Simulation summary

rVV10 predicts that NbTi2Te6 (space group C2/m) has a min. optical phonon freq. at Γ (imag. as negative) of 60.21 cm^-1.
PET-OMAD-S (machine-learned potential) gives B5AlP5As (space group P3m1) a min. optical phonon freq. at Γ (imag. as negative) of 79.10 cm^-1.
CHGNet 0.3.0 (machine-learned potential) predicts that In2NbVO8 (space group P2) has a min. optical phonon freq. at Γ (imag. as negative) of 93.23 cm^-1.
rVV10 gives Zr2I5F (space group Amm2) a min. optical phonon freq. at Γ (imag. as negative) of 39.14 cm^-1.
DFT-r2SCAN predicts that Mn2Fe3Pt2Co (space group Pmm2) (remark: doubtful: it relaxed to a cell whose proportions differ from the given one's by over 8%) has a min. optical phonon freq. at Γ (imag. as negative) of 80.62 cm^-1.
MACE-MPA-0 (machine-learned potential) predicts that Co2Zn2CdSn (space group Amm2) has a min. optical phonon freq. at Γ (imag. as negative) of 56.53 cm^-1.
PET-MAD-S 1.6+D3(BJ) (machine-learned potential) gives C4H10N2O4 (space group P212121) (external pressure of 8 GPa) a min. optical phonon freq. at Γ (imag. as negative) of 67.47 cm^-1.
DFT-PBEsol gives Mg2ScTaO6 (space group R3) a min. optical phonon freq. at Γ (imag. as negative) of 192.0 cm^-1, an orientationally averaged electronic relative permittivity εr,∞ of 4.356, a polarization-averaged long-wavelength refractive index of 2.087 and a ne − no of -0.028.
DFT-PBEsol predicts that MnGeN2 (space group P63/mmc) has a min. optical phonon freq. at Γ (imag. as negative) of 62.48 cm^-1.
SevenNet-0 (machine-learned potential) predicts that Mn4Se3S (space group P-43m) (remark: not the ground state) has a min. optical phonon freq. at Γ (imag. as negative) of 65.20 cm^-1.
MACE-MPA-0 (machine-learned potential) predicts that MgCo2Cd (space group P4/mmm) (remark: not the ground state) has a min. optical phonon freq. at Γ (imag. as negative) of -94.53 cm^-1.
DFT-PBEsol predicts that Sr2BO3Br (space group P321) has a min. optical phonon freq. at Γ (imag. as negative) of 16.67 cm^-1, an orientationally averaged electronic relative permittivity εr,∞ of 2.888, a polarization-averaged long-wavelength refractive index of 1.700 and a ne − no of -0.040.
DFT (LDA) gives PtS (space group P42/mmc) (+0.75% biaxial strain in the (001) plane) a min. optical phonon freq. at Γ (imag. as negative) of 103.2 cm^-1.
DFT-r2SCAN gives CoPd5Si3 (space group I-4m2) a min. optical phonon freq. at Γ (imag. as negative) of 84.60 cm^-1.
PET-OMat-S (machine-learned potential) gives Ti2MoSi2 (space group P4/mbm) a min. optical phonon freq. at Γ (imag. as negative) of 131.0 cm^-1.
DFT-PBEsol predicts that Ag2TeS (space group Cmc21) has a min. optical phonon freq. at Γ (imag. as negative) of 27.45 cm^-1.